Computed values

| Crystal | Space group | Method | Remark | Result |
|---|---|---|---|---|
| hexagonal ScAgSn | P6_3mc | r²SCAN | - | free-carrier plasma frequency 1.83 eV; Fermi velocity vF (rms) 4.09 ×10⁵ m/s; product of resistivity and mean free path 66.4 ×10⁻¹⁶ Ω m²; min. plasma freq. 1.31 eV; largest principal plasma frequency 2.04 eV; product of resistivity and electron mean free path along the most favourable axis 54.9 ×10⁻¹⁶ Ω m² |
| orthorhombic Ni2Cu3Zn3 | Pmmm | r²SCAN | - | EFG Vzz (Ni) -1.19 ×10²¹ V/m²; EFG asymmetry parameter η at the Ni site 0.77; size of the Ni NMR quadrupolar coupling CQ 4.65 MHz; highest ν_NQR(Ni) 2.55 MHz |
| Rb3MnCl7 | P4/mbm | r2SCAN+U+rVV10 | - | m*_DOS (electrons) 4.6 m_e; effective density of states in the conduction band at room temperature 2.5e+20 cm^-3; energy separation to the next conduction band of the same spin 0.00 eV; energy separation to the opposite-spin conduction band minimum 1.75 eV; hole eff. mass 8.2 m_e; hole density-of-states effective mass 16 m_e |
| orthorhombic FePtO4 | Cmmm | r2SCAN+U | - | average volume per atom 10.7 Å^3/atom |
| orthorhombic Ca3In2P4 | Pnnm | r2SCAN shifted to the HSE06 gap | - | long-wavelength index of refraction 2.96; electronic dielectric constant 8.77; real part of the complex refractive index at 589 nm 3.34; birefringence Δn at long wavelengths 0.118; birefringence at 589 nm 0.222; direct-transition absorption onset at α = 1 × 10⁴ cm⁻¹ 1.65 eV |
| Ti2WP2 | P4/mbm | r²SCAN | - | unscreened free-carrier plasma energy ħω_p 4.65 eV; minimum Drude plasma frequency over polarization directions 4.55 eV; lowest plasmon excitation energy 21.51 eV; plasmonic FOM (−Re ε/Im ε) at 633 nm 0.30; percentage of solar radiation absorbed by an opaque slab 39 %; luminous transmittance of a 10 nm thick film 27 % |
| tetragonal MgCu4Zn2 | I4/mmm | r²SCAN | metallic, and in good metals electrons carry most of the heat | bulk modulus divided by modulus of rigidity 3.31; longitudinal sound velocity vL 4.69 km/s; shear sound velocity 2.18 km/s; vm 2.45 km/s; θD 307 K; κ_min 0.89 W/m·K |
| Pr3NiGa10 | Pmmm | r²SCAN | - | L* value 79; CIELAB red-green coordinate a* 1; yellowness (b*) 2; chroma in the CIE L*a*b* colour space 3 |